First-principles data

| Compound | Space group | Functional | Average DOS within approximately ±0.4 eV of the Fermi level [states/eV per atom] |
|---|---|---|---|
| monoclinic MnZrHfSi2 | C2/m, no. 12 | WC | 0.738 |